First-principles data

amorphous In-Ga-Zn oxide (In:Ga:Zn = 10:1:1), O atom (of a hydroxyl; neighbours In at 2.15 Å (which has 6 O), In at 2.27 Å (5 O), In at 2.48 Å (6 O); H at 0.969 Å; 0.97 Å from the defect) at interstitial H (charge -1; as a hydroxyl; nearest metals In at 2.6 Å, Ga at 2.7 Å, In at 2.7 Å, In at 2.7 Å and In at 2.8 Å); HSE06 on r²SCAN geometries (remark: such values missed their lab check; a learned potential made the glass; it may ionize in a larger cell; metals trap two of the electrons, and in HSE06 such forms are almost never as stable as charge +1); quadrupole coupling C_Q of ¹⁷O -5.91 MHz; field-gradient asymmetry η 0.65
reaction H2* + Br* → HBr* + H* on Mo/N-terminated β-Mo2N(001); RPBE//rev-vdW-DF2 (remark: not checked against measurements); reaction energy (each species adsorbed separately) 1.68 eV
amorphous HfO2 with 6.7 OH per nm², reaction HfCl4 → HfCl3* + Cl* at a full inhibitor layer of butylphosphonic acid (bound by BuPO3H2 + OH* → PC4H10O3* + H2O; 3.3 per nm²), less one molecule per cell,, 1.19 nm² cell; rev-vdW-DF2//r²SCAN+rVV10 (remark: not checked against measurements; one patch of a glass that a learned potential made); reaction energy (from the separated reactants to the adsorbed products) -1.59 eV
Pt(111) with 3.7 F/nm² on the terrace, etch step *PtF3 + *F → PtF4(g) (the Pt is an adatom, and takes F from the terrace), 1.07 nm² cell; rev-vdW-DF2//r²SCAN+rVV10 (remark: not checked against measurements; its electronic state is in doubt; the open-shell product is less sure); reaction energy (to the separated products) 2.10 eV; desorption energy of the gaseous product 2.07 eV; desorption energy of the gaseous product (from its lowest adsorbed form found) 2.31 eV